Computed values

niobium vanadium nitride NbVN2 [P-6, #174], biaxially strained by +3% in the (0001) plane | DFT (PBEsol) | density of states within about 0.4 eV of the Fermi level: 0.217 states/eV per atom | energy relative to the unstrained cell: 39.34 meV/atom | mean in-plane stress, positive in tension: 20.80 GPa
ordered W0.5Mo0.5SSe [P-6m2, #187], uniaxial strain ∥ [1-100]: +0.75% | PBE+D3(BJ) | volume: 19 Å³/atom
tantalum oxide Ta2O5 [Cmmm, #65], uniaxial strain ∥ [010]: -2% | PET-OMAD-S (machine-learned potential) (remark: without LO-TO splitting) | top optical phonon: 864 cm-1
ordered PbHg1.5Zn1.5S4 [P3m1, #156] | PET-OMAD-S (machine-learned potential) | energy of formation: -0.4 eV/atom